Crystal, Symmetry, System, Functional, Remark, Work function Φ [eV], measured
(110) PtGe2 surface, Pnnm, 12.7 Å film, r2SCAN+SOC, -, 4.42, -
(0001) Mg2PtAl surface, P6_3/mmc, 12.9 Å film, r2SCAN, doubtful, 3.05, -
ThCr2Si2-type BaRu2As2, I4/mmm, "(101) surface, 11.8 Å film", PBEsol, -, 4.27, -
(10-10) Zr3Ir2AuAl3 surface, P-62m, 12.6 Å film, HSE06, -, 3.95, -
(11-20) Co4NiCu surface, P3m1, 3.7 Å film, r2SCAN, -, 4.35, -
(10-10) Hf3Rh2PdAl3 surface, P-62m, 6.2 Å film, PBEsol, -, 4.04, -
(11-20) BaOsFeO6 surface, P312, 7.6 Å film, vdW-DF-C09, -, 4.95, -
(110) HfPd2Au surface, P4/mmm, 4.8 Å film, HSE12s, -, 4.35, -
(11-20) HgSbAs surface, P3m1, 15.8 Å film, r2SCAN, -, 4.24, -
(11-20) Mg5Zn surface, P-6m2, 4.7 Å film, r2SCAN, -, 3.63, -
Mn2Ag2AlS6, -, "(010) film, about 10 Å thick (on the ordered crystal's own axes), with Te for the outermost S", PBEsol, -, 4.83, -
CoO2, -, "Pd substituting for Co (Pd(Co)) in a sheet, 1 in 12", r2SCAN+rVV10, -, 8.04, -
(100) BaVAs2O8 surface, C2/m, 12.3 Å film, HSE06, -, 6.48, -
(110) Nb3Rh surface, Fm-3m, 6.8 Å film, HISS+SOC, -, 4.55, -
Mg2InBi, Pmmn, "(100) surface, 13.3 Å film", rev-vdW-DF2, "doubtful: the cells may differ in a second way, such as a distortion that only some of them made, so their differences needn't come from the stated change", 4.00, -
Ni2CuAl, Pmmm, "(110) surface, 6.2 Å film", optPBE-vdW, -, 4.95, -
(110) Heusler ScPd2In surface, -, 4.6 Å film, HISS, -, 3.84, -
(010) LaAs2 surface, P2_1/c, 13.7 Å film, MGGAC, doubtful, 3.36, -
(001) Au2Ag3 surface, Immm, 14.3 Å film, r2SCAN, doubtful, 4.16, -
HfRhGe, P-62m, "(10-10) surface, 22.7 Å film", PBEsol, -, 4.00, -
(010) Ti6VRh5 surface, Cmmm, 6.4 Å film, r2SCAN, -, 4.39, -
AuCu2Sn4, -, "(0001)-oriented film, about 9 Å thick (on the ordered crystal's own axes), with Bi for the outermost Sn", WC, -, 4.27, -
MgHf5Ir6, Immm, "(001) surface, 13.0 Å film", PBEsol, -, 4.53, -
(10-11) Pd2AuSn4 surface, R-3m, 11.2 Å film, HSE06, doubtful, 4.36, -
(001) ε-Au3In surface, -, 10.3 Å film, r2SCAN, -, 4.88, -
Ti, R-3m, "(11-20) surface, 5.8 Å film", LDA, -, 3.27, Ti (P63/mmc): work function 4.2 eV (photoelectric emission)
LiNi2Si, -, "(110)-oriented film, about 10 Å thick, with Cd for the outermost Li", r2SCAN, -, 4.23, -
Mo2ReSSe5, Cm, "sheet, 2 layers", rVV10, doubtful, 4.22, -
TiPt5, -, "(100) film, about 10 Å thick, with Cu for the outermost Pt", PBEsol, -, 4.11, -
BaZn2InSn, -, "(100) film, about 9 Å thick (on the ordered crystal's own axes)", vdW-DF-C09, -, 3.23, -
(110) CoPt5Ni4 surface, P4/mmm, 5.7 Å film, r2SCAN, -, 5.09, -
(001) Nb6WMo5 surface, Immm, 6.8 Å film, LDA, -, 4.41, -